DFT results

Q: What does TASK give for an O vacancy near the interface of amorphous Al2O3 on β-Ga2O3(-201) (0.8 Å into the β-Ga2O3 from interface 2, at a site bonded to 3 Ga) (remark: one site in one model; a metastable level in HSE06; includes a wider rearrangement of the stack; the same calculation in HSE06 missed its lab check)?
A: The ε(+2/+1) − E_VBM(β-Ga2O3) is 2.68 eV.